Calculated properties

crystal & system & theory & remark & reaction energy of passivation referenced to N$_{2}$ and O$_{2}$ molecules (exothermic < 0), Fermi level at amorphous In$_{2}$O$_{3}$ mid-gap [eV] \\
\hline
an O vacancy with 2 N in place of 2 O beside it near the interface of amorphous HfO2 on amorphous In2O3 & 0.0 Å into the amorphous HfO2 from interface 1 & r²SCAN & one site in one model; a lower state of another sort isn't counted; a lower structure may be missing; involves a charge at which two N have bonded as N2 or its anion; the defect moves or rebonds away from this site; an unsure charge correction; its depth differs with its charge; not checked against measurements & 5.25 \\